compound & symmetry & system & theory & RPA energy of CO bound to a single surface atom minus that at its lowest-energy other site [eV] \\
\hline
V$_2$InC (vanadium indium carbide) & P6$_3$/mmc & (0001)-oriented surface & the study of adsorption in the RPA (on RPBE's orbitals and structures) & 0.42 \\
SrPd$_6$Cu$_6$ intermetallic & Immm & (011)-oriented surface & the study of adsorption in the RPA (on RPBE's orbitals and structures) & 0.30 \\